DFT results

## pristine Ru(0001), butyltrihydroxysilane adsorbed, 1.01 nm² cell, gas at 10 Pa
transition-state theory on optB88-vdW//r2SCAN+rVV10 results
remark: not checked against measurements
log10 θ_mol,eq (fractional, non-reactive) at 250 °C: -1.6

## heavily bismuth-doped 3C-SiC (F-43m, doping concentration 1.8×10²¹ cm⁻³, 3.7% C-site substitution), periodic array of neutral dopants, at the undoped r2SCAN lattice, no spin-orbit coupling
TASK on r2SCAN geometries results
remark: not checked against measurements
calculated host E_g without dopants: 1.990 eV

## a-SiO2, one He atom, at one cell's bottleneck, in a ring of 9 Si and 9 O atoms, centred 2.63 Å from the nearest atom of the undisturbed glass, closest contact He to O 2.66 Å
rev-vdW-DF2 on r2SCAN+rVV10 geometries results
remark: not checked against measurements; a learned potential made the glass
energy barrier for permeation from the gas phase to the highest saddle point on the most favourable path through the glass: 0.01 eV
bottleneck energy of the easiest diffusion path through the glass, relative to the most stable site: 0.06 eV

## hydroxylated alpha-phase Al2O3 (0001) with 15.3 × 10¹⁴ bridging OH groups per cm², C atom (in C3H7Cl2Si; bonded to 2 H, C and Si) of the adsorbed product of the step O-H* + Si(nPr)Cl3 → O-Si(nPr)Cl2* + HCl, coverage 0.73 per nm²
PBEsol ΔSCF on r2SCAN+rVV10 geometries results
remark: its lab check passed, but had no case like this; the product may have lower forms
C 1s binding energy (referenced to the vacuum level of the adsorbate-free surface, calibrated to one measured line): 288.47 eV

## MoCl5(a) + BH2(a) → MoCl4(a) + BH2Cl(a) on a Mo(110) surface
r2SCAN+rVV10//rev-vdW-DF2 results
remark: this method puts whole depositions too far uphill
ΔE of reaction with adsorbates at infinite separation: -0.28 eV

## wurtzite AlN with Zn on 4.17% of the cation sites and O on 4.17% of the anion sites, stress-free, one quasi-random Al46Zn2N46O2 cell
PBEsol results
remark: the same calculation in r2SCAN+rVV10 missed its lab check
ion-clamped dielectric constant perpendicular to c: 4.54
extraordinary component of the high-frequency dielectric tensor, E ∥ c: 4.77

## amorphous 4:2:3 indium-gallium-zinc oxide, O atom (bonded to 1 In and 2 Ga; to 2 In and 2 Ga without the defect; 3.02 Å from the defect) at an O vacancy holding one H (charge +1; as H on metal; the missing O was bonded to 2 In and 1 Ga; nearest metals Ga at 1.7 Å, In at 2.2 Å, In at 2.3 Å, Zn at 2.7 Å and Zn at 3.5 Å)
LAK on r2SCAN geometries results
remark: such values missed their lab check; a learned potential made the glass
¹⁷O quadrupolar coupling constant C_Q: 6.00 MHz

## near-interfacial V_O defect with one F atom added, a-HfO2 on a-InGa3Zn2O8, 2.0 Å into the amorphous HfO2 from interface 1
HSE06 results
remark: one site in one model
total spin magnetisation in charge state +1: 0.00 μ_B
shortest bond length of the F atom, to Hf, charge state +1: 2.236 Å
partial charge of the fluorine atom from intrinsic atomic orbitals, charge state +1: -0.51 e

## ScRu2 (P63/mmc), (11-20) top surface, current in that plane and perpendicular to [0001], single crystal with fully diffuse surfaces
r2SCAN + a Boltzmann size-effect model results
remark: not checked against measurements; its bulk resistivity comes from a calculation that missed its lab check
295 K resistivity of a 5 nm-thick film: 89.7 uOhm cm
295 K resistivity of a 10 nm-thick film: 81.5 uOhm cm
295 K resistivity of a 20 nm-thick film: 77.7 uOhm cm

## Al3Sc (#221), L12 structure, in tension along [110], other stresses relaxed
PBEsol results
remark: not checked against measurements
nominal tensile strain at the stress maximum: 17.5 %

## TiN(100) surface without adsorbates, reaction Si2Cl6 → SiCl3* + SiCl3* (dissociative adsorption; SiCl3 = trichlorosilyl), 1.16 nm² cell
transition-state theory on rev-vdW-DF2//r2SCAN+rVV10 results
remark: r2SCAN+rVV10 missed its lab check on barriers
log₁₀ of the first-order rate constant for reaction from the adsorbed state, in s⁻¹, at 100 °C: 6.1
log₁₀ of the first-order rate constant for reaction from the adsorbed state, in s⁻¹, at 200 °C: 7.5
log₁₀ of the first-order rate constant for reaction from the adsorbed state, in s⁻¹, at 300 °C: 8.4
log₁₀ of the first-order rate constant for reaction from the adsorbed state, in s⁻¹, at 400 °C: 9.1

## an extra Nb atom in amorphous Ta2N, relaxed from the largest voids, mean over sites
r2SCAN results
remark: a learned potential made the glass
Bader charge of Nb at the saddle point of the lowest-barrier hop: 0.61 e
QTAIM atomic volume of Nb at the saddle point of the hop with the smallest migration barrier: 16.2 Å³
atomic magnetic moment of Nb at the saddle of the minimum-barrier hop: 0.0 μ_B
minimum Nb–neighbour separation at the saddle point of the most facile hop: 2.14 Å

## gas-phase reaction MoO2Br2 + Si(OH)(NH2)3 → MoO2(OSi(NH2)3)Br + HBr, second reactant: a molecular model of a silanol on nitride; surface modeled: silicon nitride
ωB97M-V//ωB97X-D3(BJ) results
remark: not checked against measurements; the new group bends back onto the metal, which a surface may not allow
ΔH of reaction at 298 K: -12.7 kJ mol⁻¹
Gibbs free energy change for the reaction at 100 °C and 1 bar: 3.3 kJ mol⁻¹
Gibbs free energy change for the reaction at 200 °C and 1 bar: 8.1 kJ mol⁻¹
Gibbs free energy change for the reaction at 300 °C and 1 bar: 13.0 kJ mol⁻¹
Gibbs free energy change for the reaction at 400 °C and 1 bar: 18.0 kJ mol⁻¹

## the gas-phase dissociative electron attachment e⁻ + HfCpF2 → HfCpF + F⁻
r2SCAN-D4//ωB97X-D3(BJ) results
remark: not checked against measurements
0 K thermochemical limit for the reaction: 3.62 eV

## (110) 180° domain wall in tetragonal KNbO3, at -2% biaxial strain across the polar axis
PBEsol results
remark: not checked against measurements
domain wall energy density: 30 mJ/m²
difference in polarization between the domains on either side of the wall: 107.0 μC/cm²

## the gas-phase reaction Zn(dmap)2 + H2O → Zn(OH)(dmap) + Hdmap, dmap: 1-dimethylamino-2-propoxo
PBE0-D3(BJ) results
remark: not checked against measurements
enthalpy change of the reaction at 298 K: 46.0 kJ mol⁻¹
ΔS_rxn at 298 K and 1 bar: 61 J/(mol K)